{"compound": "reaction Ni(tmeda)Cl* → NiCl* + tmeda* on Si-terminated NiSi2(111)", "system": "tmeda: tetramethylethylenediamine", "method": "rev-vdW-DF2", "remark": "the barrier may be far too high, as the path may not begin at the reactant's lowest pose", "d(Ni–N) at the transition state for the bond being cleaved [angstrom]": 2.36, "imaginary frequency of the transition state (magnitude, rigid slab) [1/cm]": 61, "net Bader charge of the adsorbate at the transition state [e]": -0.54, "ZPVE correction to the forward barrier height [eV]": -0.02}
{"compound": "the reaction Ni(dmap)* → Ni* + dmap* on Ni/Si-terminated NiSi(111)", "system": "dmap: 1-dimethylamino-2-propoxide", "method": "rev-vdW-DF2", "d(Ni–N) at the transition state for the bond being cleaved [angstrom]": 2.90, "imaginary frequency of the transition state (magnitude, rigid slab) [1/cm]": 60, "net Bader charge of the adsorbate at the transition state [e]": -1.06, "ZPVE correction to the forward barrier height [eV]": -0.04}